{"compound": "AlN", "system": "vacancy–zinc complex (v(N)–Zn(Al)), net magnetization 1 μB (q = -1), 0 μB (q = -2)", "method": "DD-r2SCAN", "remark": "a lower electronic state was found; such barriers missed their lab check, and real ones can be far lower", "E_b,n (classical, CC diagram, q = -1 before capture) [eV]": 0.02, "Marcus electron-capture barrier, q = -1 [eV]": 0.02}
{"compound": "monoclinic HfO2", "system": "tin–carbon complex (Sn(Hf)–C(O)), at the O site with 3 Hf neighbors (average distance 2.08 Å), spin moment 2 μB in the 0 charge state and 1 μB in the -1 charge state, with the -1 charge state in a metastable structure", "method": "r2SCAN meta-GGA", "remark": "one charge is never the lowest (negative U); the spin is unsure; the host also self-traps holes; such barriers missed their lab check, and real ones can be far lower", "height of the crossing point above the initial-state minimum in the configuration coordinate diagram, hole capture at q = -1 [eV]": 0.63, "activation barrier for capture of a hole at charge -1, Marcus model [eV]": 0.50}
{"compound": "AsGa", "system": "iron at the gallium position (Fe(Ga)), net magnetization 5 μB (q = 0), 4 μB (q = -1)", "method": "HISS", "remark": "such barriers missed their lab check, and real ones can be far lower", "height of the crossing point above the initial-state minimum in the configuration coordinate diagram, hole capture at q = -1 [eV]": 0.01, "activation barrier for capture of a hole at charge -1, Marcus model [eV]": 0.01}